First-principles data

RhCo2Pt (P4/mmm, no. 123)
functional: r²SCAN
unit-cell edge length a: 3.781 Å
c: 3.651 Å

Fr9BiSb2 (Immm, no. 71)
functional: r²SCAN
electron band mass: 0.10 m0

Ni9CuSi2 (P4/mmm), neutral Ni vacancy (site 4 of 4), 48-atom cell, from the pure elements
functional: r²SCAN
remark: doubtful
E_form: 1.5 eV

SrCuBiS3 (P21/m, no. 11), (010) slab, 7.9 Å thick layer
functional: r²SCAN
VBM depth below vacuum: 4.5 eV

Zr2Ti2As4TeSe3 (C2, no. 5)
functional: r²SCAN
average nearest-neighbor distance around Te (CN = 4): 2.833 Å
average nearest-neighbor distance around Se (CN = 4): 2.760 Å

Mg4IrRhGe2 (P-6m2, no. 187)
functional: HSE03
remark: doubtful
density of states N(E) averaged over approximately E_F ± 0.4 eV: 0.224 states/eV per atom

Fe5Co (P-3m1, no. 164)
functional: r²SCAN
net magnetization: 2.5 Bohr magnetons per atom

AuGaTe2 (Ibam), sheet, 1 layer
functional: rev-vdW-DF2
electron band mass: 0.22 m0

Cu2HgSnTe4 (I-42m), Ru substituting for Cu, 1 in 8
functional: PBEsol+DMFT
largest long-lived d-shell local moment in the paramagnetic state: 0.521 μ_B
largest unscreened (instantaneous) d-shell local moment: 1.483 μ_B

Ga3Se2S (P3m1, no. 156), Bi on the S site (site 2 of 2), sublattice concentration 1/6
functional: rVV10
substitution energy E_sub: 2.3 eV

IrGa4Al (I4/mcm, no. 140)
functional: r²SCAN
density of states N(E) averaged over approximately E_F ± 0.4 eV: 0.340 states/eV per atom

CaFe4Sb12 (Im-3)
functional: PBEsol+DMFT
largest long-lived d-shell local moment in the paramagnetic state: 0.624 μ_B
largest unscreened (instantaneous) d-shell local moment: 1.735 μ_B

Ta8Nb (I4/mmm)
functional: r²SCAN
unit-cell edge length a: 9.915 Å
c: 3.306 Å
mass per unit volume: 15.74 g/cm^3
average nearest-neighbour interatomic distance: 2.857 Å
shortest interatomic distance: 2.855 Å

Na2BeGeAs2 (P3m1, no. 156), neutral vacancy on the As sublattice (next to 3 Ge), vs. pure elements, 54 atoms/cell
functional: r2SCAN+rVV10
remark: doubtful: it includes the strain energy of another functional's geometry
E_form: 2.6 eV

Ti2MnIn (P4/mmm, no. 123), (110) slab, 6.4 Å thick layer
functional: HSE06
remark: doubtful: it includes the strain energy of another functional's geometry
surface energy σ: 2.0 J m-2

Nb2ZnAl3 (P63/mmc), (10-10) surface, 4.4 Å film
functional: r2SCAN+SOC
density of states N(E) averaged over approximately E_F ± 0.2 eV: 0.939 states/eV per atom

Ca4Ag2AuBi (R-3m)
functional: SOGGA
volume: 25 A^3/atom

Y4RuCu3, (110) film, roughly 7 angstroms thick
functional: HSE06
density of states N(E) averaged over approximately E_F ± 0.2 eV: 0.615 states/eV per atom

TaPtSe2Te2 (P-3m1), As substituting for Se, 1 in 8
functional: rVV10
density of states N(E) averaged over approximately E_F ± 0.4 eV: 0.427 states/eV per atom

InGaAs2 (Pmc21, no. 26), (010) slab, 21.6 Å thick layer
functional: PBEsol
surface energy σ: 0.5 J m-2

MgHf2Pt4Zn (R-3m), (10-10) surface, 6.5 Å film
functional: r²SCAN
density of states N(E) averaged over approximately E_F ± 0.2 eV: 0.450 states/eV per atom

NaCrSe2 (R3m, no. 160), (11-20) slab, 7.4 Å thick layer
functional: PBEsol+DMFT
largest long-lived d-shell local moment in the paramagnetic state: 3.266 μ_B
largest unscreened (instantaneous) d-shell local moment: 3.478 μ_B

La3BiO (R-3m, no. 166), Ge on the Bi site, sublattice concentration 1/7
functional: PET-MAD-S 1.6 (machine-learned potential)
substitution energy E_sub: 0.4 eV

YP5 (P21/m, no. 11)
functional: HSE06
calculated largest gap near E_F: 0.694 eV
calculated E_gap (HOMO-LUMO): 0.694 eV